DFT results

LDA predicts that BaSrCr4O8 (P-31m, no. 162) has an electronic DOS in a window of about ±0.4 eV centered on the Fermi energy of 0.493 states/eV per atom, a spin polarization near the Fermi level of 76.25 % and a highest spin moment of any atom of 2.694 Bohr magnetons.
PBEsol gives Y2Pt3PdGa2 (P3m1) an E_form of -1.0 eV atom⁻¹.
PBEsol predicts that Fe2Ni5Zn (I4/mmm, no. 139) has a mean atomic volume of 11 Å3/atom.
BEEF-vdW gives Fe5Al3 (Cmmm, no. 65) (uniaxial strain ε = +0.75% along [001]) (remark: doubtful) a power reflection coefficient at 589 nm of 58.59 %, an index of refraction at 589 nm of 2.801, an imaginary refractive index (589 nm) of 3.550, an index of refraction at 193 nm of 1.905 and an imaginary refractive index (193 nm) of 1.873.
HISS gives La2Rh4FeBi3 (P-4m2, no. 115) (remark: not the ground state; doubtful) a mean atomic volume of 22 Å3/atom.
EV93 predicts that AsH4Br (P4/nmm, no. 129) (at the lattice parameters of PH4Br) has an electron effective mass of 0.57 m_e.
PBEsol predicts that Cd2ZnS2Se (Imm2, no. 44) has an E_form of -0.6 eV atom⁻¹.
r²SCAN predicts that Ta3Co2Mo4 (P-3m1, no. 164) (at the lattice parameters of Ta3W2Mo4) has a nearest-neighbor distance averaged over all atoms of 2.732 angstrom and an average of the 14 shortest interatomic distances from the Co site of 2.952 angstrom.
r²SCAN gives ReFe2Al (F-43m, no. 216) a B0 of 192 GPa.
LDA predicts that half-Heusler NbIrGe (F-43m) has an E_form of -0.6 eV atom⁻¹.
HSE06 predicts that Re3Si (Fm-3m, no. 225) has a mean atomic volume of 14 Å3/atom.
PBEsol predicts that Sr2InBi5 (Cmmm, no. 65) (shear strain of +6.75% between the [100] and [010] directions) has a τ of 1.752 GPa.
PBEsol predicts that TaCo6Ti5 (Cmmm, no. 65) has an electronic DOS in a window of about ±0.4 eV centered on the Fermi energy of 1.223 states/eV per atom, a spin polarization near the Fermi level of 6.43 % and a highest spin moment of any atom of 0.717 Bohr magnetons.
r²SCAN predicts that Nb3As2 (P4/m, no. 83) has a density of 8.253 g/cm^3, a nearest-neighbor distance averaged over all atoms of 2.616 angstrom, a unit-cell edge length a of 9.949 angstrom, a unit-cell edge length c of 3.485 angstrom and a first-shell ⟨d⟩ at the Nb site of 2.765 angstrom.
r²SCAN gives cubic rubidium cadmium trifluoride (Pm-3m, no. 221) a median optical transition energy of 14.82 eV.
r²SCAN+D3(BJ) gives TaSe5 (Cmcm, no. 63) (under 3 GPa pressure) a unit-cell edge length a of 3.467 angstrom, a lattice parameter b of 12.82 angstrom, a unit-cell edge length c of 12.32 angstrom, a density of 6.985 g/cm^3, a nearest-neighbor distance averaged over all atoms of 2.512 angstrom and a shortest Se–neighbor distance in the first coordination shell of 2.344 angstrom.